As measured, ZnS (F-43m) has a = 5.406 Å (sphalerite, synthetic) and a density of 4.1 g/cm³ (sphalerite).
Q: What does PBEsol give for zinc-blende ZnS?
A: The lattice constant a is 5.359 Å, the density is 4.206 g/cm³, the mean distance to the nearest neighbour is 2.320 Å and the shortest distance from Zn to another atom is 2.320 Å.

Q: What does PBEsol give for orthorhombic In₄SbBi₃ (space group Amm2) (ε_[010] = +1.6%, uniaxial)?
A: The lattice constant a is 4.795 Å, the lattice constant b is 9.976 Å, the lattice constant c is 9.670 Å, the density is 8.672 g/cm³, the mean distance to the nearest neighbour is 3.072 Å and the shortest distance from Sb to its first shell of neighbours is 3.009 Å.